Bi2 O5 Ti1 [Cmc2₁], (110) surface plane, outermost layer Bi, subsurface O | r2SCAN | E_surf 0.73 J/m2